{"compound": "CNH2* → NH2* + C* on Si-terminated tetragonal WSi2(112)", "method": "harmonic transition-state theory on rev-vdW-DF2", "remark": "this method missed its lab check on barriers; the surface itself rearranges", "log₁₀ of the forward rate constant kf (s⁻¹) at 200 °C": 3.0, "log₁₀ of the forward rate constant kf (s⁻¹) at 300 °C": 4.6, "log₁₀ of the forward rate constant kf (s⁻¹) at 400 °C": 5.8, "common logarithm of the rate constant of the back reaction in s⁻¹ per site, at 300 °C and unit coverages": -0.6}
{"compound": "H-terminated Si0.75Ge0.25(001)-(2×1) apart from the reaction site", "system": "reaction Cl* + H* → HCl(g) (recombinative desorption) at neighbouring atoms of two dimers in one row (Si-Cl and Si-H), periodic surface cell, 2.41 nm²", "method": "HSE06-D3(BJ)//r²SCAN+rVV10", "remark": "r2SCAN+rVV10 missed its lab check on barriers; a lower path may exist; one random arrangement of the alloy; the saddle may be that of another motion", "energy barrier [eV]": 3.15, "backward barrier from the adsorbed products [eV]": 0.04, "overall energy barrier including desorption (largest rise from any state to a later one) [eV]": 3.18}
{"compound": "N on O's site in amorphous In-Ga-Zn oxide (In:Ga:Zn = 1:4:1)", "system": "at an O site originally bonded to Ga at 1.83 Å, Ga at 1.92 Å, Ga at 2.15 Å", "method": "r2SCAN", "remark": "a learned potential made the glass; not checked against measurements, and a related check on crystals missed; one site in one model; includes a lasting rearrangement of the glass", "(+1/−1) defect level above the top of the valence band [eV]": 0.90}
{"compound": "W45B30N25 with an amorphous structure", "system": "prepared by the melt-quenching technique", "method": "PBEsol", "remark": "some light atoms bonded to each other; a learned potential made the glass", "typical N–N nearest-neighbor distance [angstrom]": 2.56, "typical interatomic distance from nitrogen to the closest boron [angstrom]": 2.36, "typical interatomic distance from nitrogen to the closest tungsten [angstrom]": 2.01, "typical B–B nearest-neighbor distance [angstrom]": 1.77, "typical interatomic distance from boron to the closest tungsten [angstrom]": 2.22, "typical W–W nearest-neighbor distance [angstrom]": 2.71}
{"compound": "reaction CH* → C* + H* on Si-terminated C54-TiSi2(111)", "method": "rev-vdW-DF2", "remark": "this method missed its lab check", "reaction barrier measured from the adsorbed reactant [eV]": 1.12}
{"compound": "loss of one H atom from adsorbed MoH2 to the Mo(321) surface, leaving MoH* and H*", "method": "RPBE//rev-vdW-DF2", "remark": "this method puts whole depositions too far uphill", "energy change of the surface reaction, each species adsorbed on its own [eV]": -0.17}
{"compound": "freestanding (111)-oriented HfO2 thin film 5 cation layers thick, cut from the ferroelectric orthorhombic Pca2_1 phase", "system": "polar axis along c, 1 O per surface replaced by 2 F each, per 45 Å² cell", "method": "PBEsol on r²SCAN+rVV10 geometries", "remark": "not checked against measurements", "ΔE_bulk of the parent phase relative to the m-phase (P21/c) [meV per cation]": 60.0, "vacuum level offset ΔE_vac (positive polar face minus negative polar face) [eV]": -2.14}
{"compound": "loss of one H atom from adsorbed (CH3)3CNH2 to the W(110) surface, leaving (CH3)3CNH* and H*", "method": "harmonic transition-state theory on rev-vdW-DF2", "remark": "this method missed its lab check on barriers", "log₁₀ of the forward rate constant kf (s⁻¹) at 200 °C": 6.1, "log₁₀ of the forward rate constant kf (s⁻¹) at 300 °C": 7.3, "log₁₀ of the forward rate constant kf (s⁻¹) at 400 °C": 8.1, "common logarithm of the rate constant of the back reaction in s⁻¹ per site, at 300 °C and unit coverages": -1.1, "log10 of the reactive sticking probability at 300 °C": 0.0}